First-principles data

- Cr3BO6 (Pnma): r²SCAN+U mass density 4.74 g/cm^3, signed distance to the hull of all other phases (positive above) 21 meV/atom
- BaSiB2O6 (P2_12_12_1): DFT-r2SCAN mass density 4.07 g/cm^3, signed distance to the hull of all other phases (positive above) 65 meV/atom, cohesion energy 6.52 eV/atom